## AlInO3 (space group R3m, No. 160)
PBE+D3 results
CBM effective mass: 0.27 mₑ

## In2AlGaS6 (space group R3)
SCAN results
CBM effective mass: 0.12 mₑ